Si, Re_Si, total spin moment of 1 μB in the 0 charge state and 0 μB in the -1 charge state; r2SCAN (remark: such energies were too low in their lab check); vertical emission energy for radiative capture of an electron by the defect in charge state 0 0.52 eV; E_opt (vertical), electron photoionization to the conduction band from charge -1 0.61 eV; vertical optical emission energy, defect to valence band, charge -1 before capture 0.17 eV; vertical optical transition energy for hole ionization at q = 0 0.26 eV
β-Si3N4, Re_Si, total spin moment of 1 μB in the +2 charge state and 2 μB in the +1 charge state; DD-r2SCAN (remark: such values missed their lab check); vertical emission energy for radiative capture of an electron by the defect in charge state +2 5.00 eV; E_opt (vertical), electron photoionization to the conduction band from charge +1 6.61 eV; vertical optical emission energy, defect to valence band, charge +1 before capture 0.34 eV; vertical optical transition energy for hole ionization at q = +2 1.96 eV
alpha-quartz SiO2, Cu_i, μ_tot(q = +2) = 1 μB, μ_tot(q = +1) = 0 μB, q = +1 in a metastable atomic configuration; HSE06 (remark: such energies were too low in their lab check); vertical emission energy for radiative capture of an electron by the defect in charge state +2 5.10 eV; E_opt (vertical), electron photoionization to the conduction band from charge +1 7.63 eV; vertical optical emission energy, defect to valence band, charge +1 before capture 0.20 eV; vertical optical transition energy for hole ionization at q = +2 2.72 eV
baddeleyite-type HfO2, nearest-neighbor Nb_Hf–Va_O pair, at the O site with 4 Hf neighbors (average distance 2.20 Å), spin moment 1 μB in the 0 charge state and 2 μB in the -1 charge state; HSE06 (remark: such energies were too low in their lab check); vertical emission energy for radiative capture of an electron by the defect in charge state 0 0.32 eV; E_opt (vertical), electron photoionization to the conduction band from charge -1 1.91 eV
monoclinic Ga2O3, As_O, on O bonded to 3 Ga at 1.91 Å on average, magnetization 1 μB per cell at charge +2 and 0 μB per cell at charge +1, not the lowest-energy form at charge +1; HISS (remark: one charge is never the lowest (negative U); such values missed their lab check); vertical emission energy for radiative capture of an electron by the defect in charge state +2 1.38 eV; E_opt (vertical), electron photoionization to the conduction band from charge +1 3.81 eV
diamond-cubic Ge (Fd-3m), Nb on Ge's site, net spin 1 μB at charge 0 and 2 μB at charge -1; HISS (remark: such values missed their lab check); vertical emission energy for radiative capture of an electron by the defect in charge state 0 0.76 eV; E_opt (vertical), electron photoionization to the conduction band from charge -1 0.83 eV; vertical optical emission energy, defect to valence band, charge -1 before capture 0.23 eV; vertical optical transition energy for hole ionization at q = 0 0.30 eV
wurtzite GaN (P63mc), Li on Ga's site next to a vacancy of N, net spin 0 μB at charge +1 and 1 μB at charge 0; r2SCAN (remark: one charge is never the lowest (negative U); such energies were too low in their lab check); vertical emission energy for radiative capture of an electron by the defect in charge state +1 0.63 eV; vertical optical transition energy for hole ionization at q = +1 1.74 eV
InGaZnO4 (No. 10), Se_O, cation-ordered model, O sublattice site surrounded by 2 Ga + 2 Zn at 2.03 Å on average, spin moment 1 μB at charge +1 and 0 μB at charge 0, higher-energy local minimum at charge 0; DD-r2SCAN (remark: one charge is never the lowest (negative U); such values missed their lab check); vertical emission energy for radiative capture of an electron by the defect in charge state +1 1.50 eV; E_opt (vertical), electron photoionization to the conduction band from charge 0 3.12 eV; vertical optical emission energy, defect to valence band, charge 0 before capture 0.96 eV; vertical optical transition energy for hole ionization at q = +1 2.58 eV
bixbyite In2O3 (Ia-3), interstitial O, net spin 1 μB at charge +1 and 0 μB at charge 0; HISS (remark: such values missed their lab check); vertical emission energy for radiative capture of an electron by the defect in charge state +1 0.41 eV; E_opt (vertical), electron photoionization to the conduction band from charge 0 3.52 eV
α-Al2O3 (R-3c), interstitial Au, net spin 0 μB at charge +5 and 1 μB at charge +4; r2SCAN (remark: the same atoms are lower as another defect; one charge is never the lowest (negative U); an unsure charge correction; one charge would lose its carrier to a band; such energies were too low in their lab check); vertical emission energy for radiative capture of an electron by the defect in charge state +5 6.27 eV; vertical optical transition energy for hole ionization at q = +5 0.88 eV
zincblende Si0.5Ge0.5, Hg_Si, ordered alloy, total magnetic moment 1 μB for q = -1 and 0 μB for q = -2; DD-r2SCAN (remark: such values missed their lab check); vertical emission energy for radiative capture of an electron by the defect in charge state -1 0.35 eV; E_opt (vertical), electron photoionization to the conduction band from charge -2 0.56 eV; vertical optical emission energy, defect to valence band, charge -2 before capture 0.54 eV; vertical optical transition energy for hole ionization at q = -1 0.75 eV
4H-SiC (No. 186), Fe_i, total spin moment of 2 μB in the 0 charge state and 1 μB in the -1 charge state; HSE06 (remark: such energies were too low in their lab check); vertical emission energy for radiative capture of an electron by the defect in charge state 0 0.06 eV; E_opt (vertical), electron photoionization to the conduction band from charge -1 0.94 eV; vertical optical emission energy, defect to valence band, charge -1 before capture 2.20 eV; vertical optical transition energy for hole ionization at q = 0 3.08 eV
monoclinic ZrO2 (P21/c), Co on Zr's site, net spin 5 μB at charge 0 and 4 μB at charge -1; HSE06 (remark: such energies were too low in their lab check); vertical emission energy for radiative capture of an electron by the defect in charge state 0 3.08 eV
C (Fd-3m), vacancy of C, net spin 2 μB at charge 0 and 3 μB at charge -1, in a metastable form at charge 0; DD-r2SCAN (remark: such values missed their lab check); vertical emission energy for radiative capture of an electron by the defect in charge state 0 3.22 eV; E_opt (vertical), electron photoionization to the conduction band from charge -1 3.45 eV; vertical optical emission energy, defect to valence band, charge -1 before capture 2.14 eV; vertical optical transition energy for hole ionization at q = 0 2.36 eV